NpLaCs2Se4 in P-3m1 by r2SCAN+rVV10 -> magnitude of the La quadrupole coupling constant 17.8 MHz, max. NQR freq. (La) 3.82 MHz
Al4Pd2LaSi in P4/nmm by r2SCAN meta-GGA -> magnitude of the Al quadrupole coupling constant 5.93 MHz, max. NQR freq. (Al) 1.71 MHz, electric field gradient Vzz at Si -1.64 ×10²¹ V/m², Si-site field-gradient asymmetry parameter 0.00
La2CaSe3 in Immm by r2SCAN+rVV10 -> magnitude of the La quadrupole coupling constant 5.81 MHz, max. NQR freq. (La) 1.20 MHz
LaMgGeF in P4/nmm by r2SCAN meta-GGA -> magnitude of the Mg quadrupole coupling constant 1.12 MHz, max. NQR freq. (Mg) 0.337 MHz, electric field gradient Vzz at Ge 4.17 ×10²¹ V/m², Ge-site field-gradient asymmetry parameter 0.00, magnitude of the Ge quadrupole coupling constant 19.8 MHz, max. NQR freq. (Ge) 3.29 MHz
TiAlN2 in P4/mmm by r2SCAN meta-GGA -> magnitude of the Ti quadrupole coupling constant 12.8 MHz, max. NQR freq. (Ti) 2.73 MHz
Ba2AuIn in P4/mmm by r2SCAN meta-GGA -> magnitude of the In quadrupole coupling constant 246 MHz, max. NQR freq. (In) 41.0 MHz
C8H9BrOS in P-1 by r2SCAN+rVV10 -> magnitude of the S quadrupole coupling constant 44.9 MHz, max. NQR freq. (S) 24.1 MHz, electric field gradient Vzz at Br 69.7 ×10²¹ V/m², Br-site field-gradient asymmetry parameter 0.05, magnitude of the Br quadrupole coupling constant 520 MHz, max. NQR freq. (Br) 260 MHz
TiZnTeO6 in P-31c by r2SCAN meta-GGA -> magnitude of the O quadrupole coupling constant 6.01 MHz, max. NQR freq. (O) 1.68 MHz
RuCo2La6 in C2/m by r2SCAN meta-GGA -> magnitude of the Ru quadrupole coupling constant 51.2 MHz, max. NQR freq. (Ru) 15.1 MHz
BiCu4SrP2 in P4/mmm by r2SCAN meta-GGA -> magnitude of the Cu quadrupole coupling constant 22.5 MHz, max. NQR freq. (Cu) 11.2 MHz, electric field gradient Vzz at Bi -24.4 ×10²¹ V/m², Bi-site field-gradient asymmetry parameter 0.00, magnitude of the Bi quadrupole coupling constant 249 MHz, max. NQR freq. (Bi) 41.4 MHz
NbCrCo in Imma by r2SCAN meta-GGA -> magnitude of the Cr quadrupole coupling constant 6.44 MHz, max. NQR freq. (Cr) 3.42 MHz, electric field gradient Vzz at Co -3.06 ×10²¹ V/m², Co-site field-gradient asymmetry parameter 0.81, magnitude of the Co quadrupole coupling constant 31.0 MHz, max. NQR freq. (Co) 6.18 MHz
CuRh5Sc2B2 in P4/mbm by r2SCAN meta-GGA -> magnitude of the Cu quadrupole coupling constant 5.26 MHz, max. NQR freq. (Cu) 2.63 MHz, electric field gradient Vzz at B 0.35 ×10²¹ V/m², B-site field-gradient asymmetry parameter 0.31, magnitude of the B quadrupole coupling constant 0.345 MHz, max. NQR freq. (B) 0.175 MHz
PdLaSi2 in Cmcm by r2SCAN meta-GGA -> magnitude of the Pd quadrupole coupling constant 39.2 MHz, max. NQR freq. (Pd) 11.0 MHz
CaB2C6 in Fmm2 by r2SCAN meta-GGA -> magnitude of the B quadrupole coupling constant 3.25 MHz, max. NQR freq. (B) 1.63 MHz
SnBaLi2Te4 in I-42m by r2SCAN+rVV10 -> magnitude of the Ba quadrupole coupling constant 4.88 MHz, max. NQR freq. (Ba) 2.44 MHz, electric field gradient Vzz at Sn 0.62 ×10²¹ V/m², Sn-site field-gradient asymmetry parameter 0.00, electric field gradient Vzz at Te 49.2 ×10²¹ V/m², Te-site field-gradient asymmetry parameter 0.00
PdNiCo in I4mm by r2SCAN meta-GGA -> magnitude of the Ni quadrupole coupling constant 7.98 MHz, max. NQR freq. (Ni) 3.99 MHz, electric field gradient Vzz at Pd 3.53 ×10²¹ V/m², Pd-site field-gradient asymmetry parameter 0.00, magnitude of the Pd quadrupole coupling constant 56.3 MHz, max. NQR freq. (Pd) 16.9 MHz
Na2Sr(CO3)2 in R-3 by r2SCAN meta-GGA -> magnitude of the O quadrupole coupling constant 7.63 MHz, max. NQR freq. (O) 2.02 MHz
GaZnCuMn in Pmmm by r2SCAN meta-GGA -> magnitude of the Cu quadrupole coupling constant 8.35 MHz, max. NQR freq. (Cu) 4.44 MHz, electric field gradient Vzz at Zn -2.52 ×10²¹ V/m², Zn-site field-gradient asymmetry parameter 0.89, magnitude of the Zn quadrupole coupling constant 7.43 MHz, max. NQR freq. (Zn) 2.00 MHz
CuRuTaO6 in Pc by r2SCAN+U -> magnitude of the Ru quadrupole coupling constant 34.7 MHz, max. NQR freq. (Ru) 10.3 MHz, electric field gradient Vzz at Ta -7.66 ×10²¹ V/m², Ta-site field-gradient asymmetry parameter 0.53, magnitude of the Ta quadrupole coupling constant 587 MHz, max. NQR freq. (Ta) 122 MHz
KBiGeS4 in P21/c by r2SCAN+rVV10 -> magnitude of the Bi quadrupole coupling constant 116 MHz, max. NQR freq. (Bi) 19.3 MHz, electric field gradient Vzz at Ge 3.15 ×10²¹ V/m², Ge-site field-gradient asymmetry parameter 0.79, magnitude of the Ge quadrupole coupling constant 14.9 MHz, max. NQR freq. (Ge) 2.36 MHz
GaMgCu2S4 in I-42m by r2SCAN meta-GGA -> magnitude of the Mg quadrupole coupling constant 1.75 MHz, max. NQR freq. (Mg) 0.524 MHz, electric field gradient Vzz at Ga -1.09 ×10²¹ V/m², Ga-site field-gradient asymmetry parameter 0.00, magnitude of the Ga quadrupole coupling constant 4.52 MHz, max. NQR freq. (Ga) 2.26 MHz
C8H19ClGaN in P-1 by r2SCAN+rVV10 -> magnitude of the Ga quadrupole coupling constant 59.1 MHz, max. NQR freq. (Ga) 29.8 MHz, electric field gradient Vzz at Cl 14.7 ×10²¹ V/m², Cl-site field-gradient asymmetry parameter 0.01, magnitude of the Cl quadrupole coupling constant 29.0 MHz, max. NQR freq. (Cl) 14.5 MHz
TiCdCs2S4 in Fddd by r2SCAN+rVV10 -> magnitude of the S quadrupole coupling constant 9.86 MHz, max. NQR freq. (S) 4.98 MHz
C12H9ClMnN8 in P-1 by r2SCAN+rVV10 -> magnitude of the Cl quadrupole coupling constant 68.6 MHz, max. NQR freq. (Cl) 34.4 MHz
Zn2Ni2Sc in C2/m by r2SCAN meta-GGA -> magnitude of the Ni quadrupole coupling constant 6.29 MHz, max. NQR freq. (Ni) 3.21 MHz, electric field gradient Vzz at Zn 3.34 ×10²¹ V/m², Zn-site field-gradient asymmetry parameter 0.62, magnitude of the Zn quadrupole coupling constant 9.87 MHz, max. NQR freq. (Zn) 2.78 MHz
BiGeF7 in P21 by r2SCAN meta-GGA -> magnitude of the Ge quadrupole coupling constant 3.67 MHz, max. NQR freq. (Ge) 0.597 MHz
TlCu2Gd2 in Cmmm by r2SCAN meta-GGA -> magnitude of the Cu quadrupole coupling constant 30.7 MHz, max. NQR freq. (Cu) 15.5 MHz, electric field gradient Vzz at Tl -24.5 ×10²¹ V/m², Tl-site field-gradient asymmetry parameter 0.89
Na4HgI4 in I4/m by r2SCAN+rVV10 -> magnitude of the I quadrupole coupling constant 44.1 MHz, max. NQR freq. (I) 13.2 MHz
SnGaPd4La2 in P-3m1 by r2SCAN meta-GGA -> magnitude of the Ga quadrupole coupling constant 44.0 MHz, max. NQR freq. (Ga) 22.0 MHz, electric field gradient Vzz at Sn 7.75 ×10²¹ V/m², Sn-site field-gradient asymmetry parameter 0.00
FrK2CoO2 in I4/mmm by r2SCAN meta-GGA -> magnitude of the O quadrupole coupling constant 0.349 MHz, max. NQR freq. (O) 0.105 MHz
ScHfAu2Ga2 in P-6m2 by r2SCAN meta-GGA -> magnitude of the Hf quadrupole coupling constant 783 MHz, max. NQR freq. (Hf) 168 MHz, electric field gradient Vzz at Ga 5.71 ×10²¹ V/m², Ga-site field-gradient asymmetry parameter 0.00, magnitude of the Ga quadrupole coupling constant 23.6 MHz, max. NQR freq. (Ga) 11.8 MHz
VNbO4 in C222_1 by r2SCAN+U -> magnitude of the V quadrupole coupling constant 7.03 MHz, max. NQR freq. (V) 1.46 MHz